Calculated properties

compound & symmetry & system & theory & remark & result \\
\hline
trigonal MoReS$_{3}$Se & #156 & neutral Mo-on-Re antisite defect (Mo$_{Re}$), 24-atom cell & optB88-vdW & doubtful: the cells may differ in a second way, such as a distortion that only some of them made, so their differences needn't come from the stated change & density of states within about 0.4 eV of the Fermi level 0.220 states/eV per atom \\
rhombohedral AlCuInO$_{4}$ & #160 & - & DFT (PBEsol) & - & density of states within about 0.4 eV of the Fermi level 0.317 states/eV per atom; spin polarisation near the Fermi level -62.89 %; largest spin moment on one atom 0.609 μB \\
GeSi3C3Sn & P3m1 & - & DFT-LDA & - & density of states within about 0.4 eV of the Fermi level 0.137 states/eV per atom \\
trigonal S$_{2}$SeSn$_{2}$Te & #156 & neutral Se vacancy (V$_{Se}$), 24-atom cell & DFT-LDA & - & density of states within about 0.4 eV of the Fermi level 0.319 states/eV per atom \\
orthorhombic Ir$_{2}$MoSi$_{2}$Ta & #26 & - & RPBE & - & density of states within about 0.4 eV of the Fermi level 0.498 states/eV per atom; spin polarisation near the Fermi level 0.78 %; largest spin moment on one atom 0.299 μB \\
hexagonal AuGeSc & #186 & neutral Sc-on-Ge antisite defect (Sc$_{Ge}$), 36-atom cell & rSCAN & doubtful: the average over energy may be far from the value at the Fermi level itself, and can even change the other way & density of states within about 0.4 eV of the Fermi level 0.240 states/eV per atom \\
tetragonal CsO$_{6}$Os$_{2}$ & #141 & - & DFT (PBE) & doubtful: the average over energy may be far from the value at the Fermi level itself, and can even change the other way & density of states within about 0.4 eV of the Fermi level 0.599 states/eV per atom \\
rhombohedral AlAs$_{2}$AuLi$_{2}$ & #160 & - & LDA+SOC & - & density of states within about 0.4 eV of the Fermi level 0.136 states/eV per atom \\
tetragonal FeHgPt$_{2}$ & #123 & neutral Fe vacancy (V$_{Fe}$), 32-atom cell & DFT (PBE) & - & density of states within about 0.4 eV of the Fermi level 0.639 states/eV per atom; spin polarisation near the Fermi level -43.07 %; net spin moment of the cell 25.68 μB; largest spin moment on one atom 3.131 μB \\
trigonal Pt$_{3}$SSe$_{5}$ & #156 & Cl substitutional on Se (Cl$_{Se}$) (site 4 of 5), 20% Cl & DFT-LDA & - & density of states within about 0.4 eV of the Fermi level 0.441 states/eV per atom \\
Cu8SbAs3 & Amm2 & Sn substituting for As (site 1 of 2), 1 in 6 & DFT (PBE) & - & density of states within about 0.4 eV of the Fermi level 0.320 states/eV per atom \\
tetragonal PdPtSi & #119 & Ge substitutional on Si (Ge$_{Si}$), 1 in 8 & r2SCAN meta-GGA & - & density of states within about 0.4 eV of the Fermi level 0.411 states/eV per atom \\
monoclinic N$_{2}$NbTa & #8 & - & DFT (PBEsol) & - & density of states within about 0.4 eV of the Fermi level 0.131 states/eV per atom \\
tetragonal AgAs$_{2}$CuMg$_{2}$ & #115 & - & DFT (PBE) & - & density of states within about 0.4 eV of the Fermi level 0.102 states/eV per atom \\
rhombohedral iron carbide & #167 & - & r2SCAN meta-GGA & - & density of states within about 0.4 eV of the Fermi level 0.576 states/eV per atom; spin polarisation near the Fermi level -51.75 %; largest spin moment on one atom 2.201 μB \\
orthorhombic CuO$_{2}$Sr & - & P substitutional on O (P$_{O}$) (3-fold site), 12.5% P & DFT (PBE) & - & density of states within about 0.4 eV of the Fermi level 0.260 states/eV per atom \\